Compound & Space group & System & Functional & Result \\
\hline
rutile germanium oxide & - & Ga at the Ge position complexed with Si at the Ge position, charge 0, spin 1/2, about Cs symmetry, nucleus: Ge with 6 O at 1.83 to 2.05 Å, 2.05 Å from the atom with the most spin & DD-PBE0 on HSE06 geometries & e²qQ/h of ⁷³Ge -25.8 MHz; atomic spin population (Voronoi partitioning) -0.007 electrons \\
wurtzite AlN & P63mc & Ge on Al's site next to S on N's site, charge -1, spin 1/2, about Cs symmetry, nucleus: Ge with 2 N at 2.00 Å, 1 S at 2.52 Å and 2 Al at 2.58 Å, part of the defect and with the most spin & HSE06 hybrid DFT & e²qQ/h of ⁷³Ge 67.5 MHz; η 0.30; atomic spin population (Voronoi partitioning) 0.412 electrons; spin-up minus spin-down s occupation in the atom's PAW sphere 0.029 electrons; l = 1 component of the spin population in the atom's PAW sphere 0.254 electrons; integrated d spin density inside the atomic PAW sphere 0.005 electrons \\